DFT results

DFT-r2SCAN gives MoGe (space group P2_13) a net spin moment of 0.00 Bohr magnetons per atom.